Compound & Space group & Functional & Result \\
\hline
Sc5P2 & P-1 & r2SCAN meta-GGA & mean atoms-in-molecules (AIM) basin volume for Sc 16.7 Å^3; mean atoms-in-molecules (AIM) basin volume for P 29.5 Å^3 \\
Na$_{4}$P$_{4}$O$_{8}$N$_{4}$H$_{4}$·2H$_{2}$O & C2/c, #15 & r2SCAN meta-GGA & mean atoms-in-molecules (AIM) basin volume for Na 8.8 Å^3; mean atoms-in-molecules (AIM) basin volume for P 3.1 Å^3; mean atoms-in-molecules (AIM) basin volume for O 18.4 Å^3; mean atoms-in-molecules (AIM) basin volume for N 16.4 Å^3; mean atoms-in-molecules (AIM) basin volume for H 2.4 Å^3 \\
Sc3RhGa3Si2 & P-62m & r2SCAN meta-GGA & mean atoms-in-molecules (AIM) basin volume for Sc 11.3 Å^3; mean atoms-in-molecules (AIM) basin volume for Rh 21.3 Å^3; mean atoms-in-molecules (AIM) basin volume for Ga 16.3 Å^3; mean atoms-in-molecules (AIM) basin volume for Si 23.4 Å^3 \\
Ra2PtH6 & Cmce & r2SCAN meta-GGA & mean atoms-in-molecules (AIM) basin volume for Ra 30.1 Å^3; mean atoms-in-molecules (AIM) basin volume for Pt 24.5 Å^3; mean atoms-in-molecules (AIM) basin volume for H 9.6 Å^3 \\
ScPSe$_{4}$ & P$\bar{1}$, #2 & r2SCAN+rVV10 & mean atoms-in-molecules (AIM) basin volume for Sc 11.2 Å^3; mean atoms-in-molecules (AIM) basin volume for P 14.5 Å^3; mean atoms-in-molecules (AIM) basin volume for Se 31.4 Å^3 \\
carbon & Immm, #71 & r2SCAN+rVV10 & mean atoms-in-molecules (AIM) basin volume for C 9.6 Å^3 \\
ZrNi$_{4}$Sn & F$\bar{4}$3m, #216 & r2SCAN meta-GGA & mean atoms-in-molecules (AIM) basin volume for Zr 13.1 Å^3; mean atoms-in-molecules (AIM) basin volume for Ni 12.5 Å^3; mean atoms-in-molecules (AIM) basin volume for Sn 18.0 Å^3 \\
ZnB₉N & R3̄m & r2SCAN meta-GGA & mean atoms-in-molecules (AIM) basin volume for Zn 10.8 Å^3; mean atoms-in-molecules (AIM) basin volume for B 7.0 Å^3; mean atoms-in-molecules (AIM) basin volume for N 12.0 Å^3 \\
Mn$_{5}$(TeO$_{3}$)$_{4}$Cl$_{2}$ & P2$_{1}$/c, #14 & r2SCAN+U+rVV10 & mean atoms-in-molecules (AIM) basin volume for Mn 10.4 Å^3; mean atoms-in-molecules (AIM) basin volume for Te 20.0 Å^3; mean atoms-in-molecules (AIM) basin volume for Cl 29.4 Å^3; mean atoms-in-molecules (AIM) basin volume for O 13.8 Å^3 \\
Nb$_{5}$W$_{3}$ & P4/mmm, #123 & r2SCAN meta-GGA & mean atoms-in-molecules (AIM) basin volume for Nb 15.6 Å^3; mean atoms-in-molecules (AIM) basin volume for W 19.7 Å^3 \\
AgHgGe$_{2}$O$_{6}$ & C2/c, #15 & r2SCAN meta-GGA & mean atoms-in-molecules (AIM) basin volume for Ag 15.3 Å^3; mean atoms-in-molecules (AIM) basin volume for Hg 19.9 Å^3; mean atoms-in-molecules (AIM) basin volume for Ge 8.1 Å^3; mean atoms-in-molecules (AIM) basin volume for O 14.6 Å^3 \\
HfRhAu$_{2}$ & Pmmn, #59 & r2SCAN meta-GGA & mean atoms-in-molecules (AIM) basin volume for Hf 12.4 Å^3; mean atoms-in-molecules (AIM) basin volume for Rh 17.3 Å^3; mean atoms-in-molecules (AIM) basin volume for Au 18.8 Å^3 \\
MgPd$_{3}$Sn$_{3}$ & R$\bar{3}$, #148 & r2SCAN meta-GGA & mean atoms-in-molecules (AIM) basin volume for Mg 6.2 Å^3; mean atoms-in-molecules (AIM) basin volume for Pd 23.0 Å^3; mean atoms-in-molecules (AIM) basin volume for Sn 23.0 Å^3 \\
Na3Bi(AsO4)(BO3) & P21/m & r2SCAN meta-GGA & mean atoms-in-molecules (AIM) basin volume for Na 9.1 Å^3; mean atoms-in-molecules (AIM) basin volume for Bi 19.1 Å^3; mean atoms-in-molecules (AIM) basin volume for B 1.9 Å^3; mean atoms-in-molecules (AIM) basin volume for As 8.0 Å^3; mean atoms-in-molecules (AIM) basin volume for O 17.7 Å^3 \\
Ba3Hg10In & Immm & r2SCAN meta-GGA & mean atoms-in-molecules (AIM) basin volume for Ba 28.3 Å^3; mean atoms-in-molecules (AIM) basin volume for Hg 29.3 Å^3; mean atoms-in-molecules (AIM) basin volume for In 24.6 Å^3 \\
SrIrGa2 & R-3m & r2SCAN meta-GGA & mean atoms-in-molecules (AIM) basin volume for Sr 20.1 Å^3; mean atoms-in-molecules (AIM) basin volume for Ir 29.9 Å^3; mean atoms-in-molecules (AIM) basin volume for Ga 18.7 Å^3 \\
Th2OsI2 & R-3m & r2SCAN+rVV10 & mean atoms-in-molecules (AIM) basin volume for Th 23.6 Å^3; mean atoms-in-molecules (AIM) basin volume for Os 29.9 Å^3; mean atoms-in-molecules (AIM) basin volume for I 44.6 Å^3 \\
Ag$_{5}$CuCl$_{8}$ & I$\bar{4}$, #82 & r2SCAN+U+rVV10 & mean atoms-in-molecules (AIM) basin volume for Ag 18.8 Å^3; mean atoms-in-molecules (AIM) basin volume for Cu 12.5 Å^3; mean atoms-in-molecules (AIM) basin volume for Cl 25.3 Å^3 \\
NH$_{4}$Be(NH$_{3}$)F$_{3}$·NH$_{3}$ & P2$_{1}$2$_{1}$2$_{1}$, #19 & r2SCAN+rVV10 & mean atoms-in-molecules (AIM) basin volume for Be 1.3 Å^3; mean atoms-in-molecules (AIM) basin volume for N 17.8 Å^3; mean atoms-in-molecules (AIM) basin volume for H 3.1 Å^3; mean atoms-in-molecules (AIM) basin volume for F 16.4 Å^3 \\
Cr$_{3}$Ni$_{12}$Zn & P4/mmm, #123 & r2SCAN meta-GGA & mean atoms-in-molecules (AIM) basin volume for Cr 9.7 Å^3; mean atoms-in-molecules (AIM) basin volume for Ni 11.3 Å^3; mean atoms-in-molecules (AIM) basin volume for Zn 10.4 Å^3 \\
ThZr$_{2}$Sn & Cmcm, #63 & r2SCAN meta-GGA & mean atoms-in-molecules (AIM) basin volume for Th 28.9 Å^3; mean atoms-in-molecules (AIM) basin volume for Zr 21.5 Å^3; mean atoms-in-molecules (AIM) basin volume for Sn 34.5 Å^3 \\
Y$_{2}$Pd$_{3}$Al$_{9}$ & C2/c, #15 & r2SCAN meta-GGA & mean atoms-in-molecules (AIM) basin volume for Y 16.0 Å^3; mean atoms-in-molecules (AIM) basin volume for Pd 31.1 Å^3; mean atoms-in-molecules (AIM) basin volume for Al 12.5 Å^3 \\
barium cerium(IV) phosphate & C2, #5 & r2SCAN meta-GGA & mean atoms-in-molecules (AIM) basin volume for Ba 24.6 Å^3; mean atoms-in-molecules (AIM) basin volume for Ce 15.3 Å^3; mean atoms-in-molecules (AIM) basin volume for P 2.8 Å^3; mean atoms-in-molecules (AIM) basin volume for O 15.6 Å^3 \\
V$_{3}$Co$_{2}$Rh$_{3}$ & Pmmm, #47 & r2SCAN meta-GGA & mean atoms-in-molecules (AIM) basin volume for V 9.8 Å^3; mean atoms-in-molecules (AIM) basin volume for Co 12.2 Å^3; mean atoms-in-molecules (AIM) basin volume for Rh 16.0 Å^3 \\
TiMoZn$_{4}$ & F$\bar{4}$3m, #216 & r2SCAN meta-GGA & mean atoms-in-molecules (AIM) basin volume for Ti 11.2 Å^3; mean atoms-in-molecules (AIM) basin volume for Mo 19.1 Å^3; mean atoms-in-molecules (AIM) basin volume for Zn 13.5 Å^3 \\
Mg$_{8}$Rh$_{2}$Zn & C2/m, #12 & r2SCAN meta-GGA & mean atoms-in-molecules (AIM) basin volume for Mg 7.5 Å^3; mean atoms-in-molecules (AIM) basin volume for Rh 49.4 Å^3; mean atoms-in-molecules (AIM) basin volume for Zn 41.7 Å^3 \\
tungsten(IV) telluride & R3m, #160 & r2SCAN+rVV10 & mean atoms-in-molecules (AIM) basin volume for W 16.8 Å^3; mean atoms-in-molecules (AIM) basin volume for Te 30.5 Å^3 \\
CoRuRh$_{2}$ & P4/mmm, #123 & r2SCAN meta-GGA & mean atoms-in-molecules (AIM) basin volume for Co 10.6 Å^3; mean atoms-in-molecules (AIM) basin volume for Ru 13.3 Å^3; mean atoms-in-molecules (AIM) basin volume for Rh 14.3 Å^3 \\
Y$_{6}$In$_{2}$ON & Fm$\bar{3}$m, #225 & r2SCAN meta-GGA & mean atoms-in-molecules (AIM) basin volume for Y 17.7 Å^3; mean atoms-in-molecules (AIM) basin volume for In 42.4 Å^3; mean atoms-in-molecules (AIM) basin volume for O 13.4 Å^3; mean atoms-in-molecules (AIM) basin volume for N 15.4 Å^3 \\
ordered Sr$_{0.5}$Ca$_{0.5}$NiIn$_{2}$ & Amm2, #38 & r2SCAN meta-GGA & mean atoms-in-molecules (AIM) basin volume for Sr 19.1 Å^3; mean atoms-in-molecules (AIM) basin volume for Ca 15.0 Å^3; mean atoms-in-molecules (AIM) basin volume for Ni 19.0 Å^3; mean atoms-in-molecules (AIM) basin volume for In 26.6 Å^3 \\
RbPbInTe$_{3}$ & Cmcm, #63 & r2SCAN+rVV10 & mean atoms-in-molecules (AIM) basin volume for Rb 30.1 Å^3; mean atoms-in-molecules (AIM) basin volume for Pb 26.7 Å^3; mean atoms-in-molecules (AIM) basin volume for In 23.3 Å^3; mean atoms-in-molecules (AIM) basin volume for Te 48.3 Å^3 \\
LaCuO3 & Pnma & r2SCAN meta-GGA & mean atoms-in-molecules (AIM) basin volume for La 17.1 Å^3; mean atoms-in-molecules (AIM) basin volume for Cu 7.1 Å^3; mean atoms-in-molecules (AIM) basin volume for O 11.1 Å^3 \\